Simulation summary

monoclinic calcium antimonide CaSb2 in P2_1/m was studied in LDA, where its electronic DOS in a window of about ±0.2 eV centered on the Fermi energy equals 0.277 states/eV per atom. Within SCAN, Hf2MoNi in P4/mmm (on the lattice of Hf2MoPd) is found to have an electronic DOS in a window of about ±0.2 eV centered on the Fermi energy of 0.822 states/eV per atom and an avg. Fermi velocity vF of 3.756 10⁵ m/s. Within PBEsol, tetragonal Ge2Sn in I4_1/amd is found to have an electronic DOS in a window of about ±0.2 eV centered on the Fermi energy of 0.083 states/eV per atom. Within WC, cubic cobalt germanide CoGe2 in Fm-3m (in the CoSi2 lattice) is found to have an electronic DOS in a window of about ±0.2 eV centered on the Fermi energy of 0.389 states/eV per atom, an avg. Fermi velocity vF of 7.018 10⁵ m/s and a largest single-site spin moment (m_max) of 0.000 Bohr magnetons.